First-principles data

gaseous ZrMe, name: methylzirconium by ωB97M-V//ωB97X-D3(BJ) (remark: a ground state's spin is unsure) => electronic energy of the quartet relative to the doublet 0.13 eV
gaseous RuH2F2⁻, doublet, anion of: difluorodihydridoruthenium by PBE0-D3(BJ)//ωB97X-D3(BJ) => electronic energy of the quartet relative to the doublet 0.24 eV
gaseous TaMe3⁻, doublet, anion of: trimethyltantalum by PBE0-D3(BJ)//ωB97X-D3(BJ) (remark: a ground state's spin is unsure) => electronic energy of the quartet relative to the doublet -0.04 eV
gaseous IrHF3, name: trifluorohydridoiridium by B2GP-PLYP-D3(BJ)//ωB97X-D3(BJ) => electronic energy of the quartet relative to the doublet 0.24 eV
gaseous RuO2Cl2⁻, doublet, anion of: dichlorodioxoruthenium by B2GP-PLYP-D3(BJ)//ωB97X-D3(BJ) => electronic energy of the quartet relative to the doublet 0.21 eV
gaseous NiCl2(py)⁺, doublet, cation of: dichloro(pyridine)nickel by PBE0-D3(BJ)//ωB97X-D3(BJ) (remark: a ground state's spin is unsure) => electronic energy of the quartet relative to the doublet -0.17 eV
gaseous TaCl2(NMe2)⁻, doublet, anion of: dichloro(dimethylamido)tantalum by ωB97M-V//ωB97X-D3(BJ) (remark: a ground state's spin is unsure) => electronic energy of the quartet relative to the doublet 0.12 eV
gaseous FeCl(CO)3, name: tricarbonylchloroiron by PBE0-D3(BJ)//ωB97X-D3(BJ) (remark: a ground state's spin is unsure) => electronic energy of the quartet relative to the doublet 0.00 eV
gaseous OsOF2⁻, doublet, anion of: difluorooxoosmium by ωB97M-V//ωB97X-D3(BJ) => electronic energy of the quartet relative to the doublet 0.35 eV
gaseous RhF3⁺, doublet, cation of: rhodium trifluoride by B2GP-PLYP-D3(BJ)//ωB97X-D3(BJ) (remark: a ground state's spin is unsure) => electronic energy of the quartet relative to the doublet 0.03 eV
gaseous RuH4⁺, doublet, rearranged, cation of: ruthenium tetrahydride by ωB97M-V//ωB97X-D3(BJ) => electronic energy of the quartet relative to the doublet 0.16 eV
gaseous RhF2Cl⁻, doublet, anion of: chlorodifluororhodium by B2GP-PLYP-D3(BJ)//ωB97X-D3(BJ) (remark: a ground state's spin is unsure) => electronic energy of the quartet relative to the doublet 0.09 eV
gaseous IrBr4, name: iridium tetrabromide by ωB97M-V//ωB97X-D3(BJ) (remark: a ground state's spin is unsure) => electronic energy of the quartet relative to the doublet 0.10 eV
gaseous MoCp(allyl)⁻, doublet, anion of: (allyl)(cyclopentadienyl)molybdenum by B2GP-PLYP-D3(BJ)//ωB97X-D3(BJ) (remark: a ground state's spin is unsure) => electronic energy of the quartet relative to the doublet 0.38 eV
gaseous TiS⁻, doublet, anion of: titanium monosulfide by r2SCAN-D4//ωB97X-D3(BJ) => electronic energy of the quartet relative to the doublet 0.21 eV
gaseous MoCpH(CO)2⁺, doublet, cation of: dicarbonyl(cyclopentadienyl)hydridomolybdenum by ωB97M-V//ωB97X-D3(BJ) => electronic energy of the quartet relative to the doublet 0.29 eV